Simulation summary

orthorhombic Bi2O9SrTa2 [Cmc2_1, No. 36], Ga substituting for Ta (GaTa); r2SCAN; distance from the Ga atom to its nearest neighbour, O (charge -2): 1.93 Å; displacement of the Ga atom from the lattice site (charge -2): 0.03 Å
orthorhombic ordered Mg0.5Zn0.5O [Pmc2_1, No. 26], Ga substituting for Zn (GaZn), ordered phase of the alloy; r2SCAN; distance from the Ga atom to its nearest neighbour, O (charge +1): 1.86 Å; displacement of the Ga atom from the lattice site (charge +1): 0.00 Å